Simulation summary

Calculations on Al<sub>2</sub>MgO<sub>4</sub> [Fd-3m, cubic] (spinel lattice, stretched along [110], with transverse and shear stresses relaxed) with r2SCAN meta-GGA yield a Young's modulus (at small strain) of 288 GPa.
With r2SCAN meta-GGA, we obtain for CdS [P6<sub>3</sub>mc, hexagonal] (wurtzite phase, under uniaxial tensile stress in the [0001] direction) a Young's modulus (at small strain) of 64 GPa.
Calculations on CW [P-6m2, hexagonal] (structure type WC, tensile axis ∥ [0001], other σ<sub>ij</sub> = 0) with r2SCAN meta-GGA yield a Young's modulus (at small strain) of 936 GPa.
Calculations on Ag [Fm-3m, cubic] ([211] tensile deformation with full transverse and shear relaxation) with r2SCAN meta-GGA yield a Young's modulus (at small strain) of 77 GPa.
With r2SCAN meta-GGA, we obtain for Ni3Sn4 [C2/m] (Ni3Sn4-type structure, axes b < c < a, β = 105°, in tension along [100], other stresses relaxed) a Young's modulus (at small strain) of 152 GPa.
With r2SCAN meta-GGA, we obtain for Ga<sub>2</sub>O<sub>3</sub> [C2/m, monoclinic] (monoclinic β-Ga₂O₃ type, a > c > b, β = 104°, under uniaxial compressive stress along [001]) a Young's modulus (at small strain) of 251 GPa.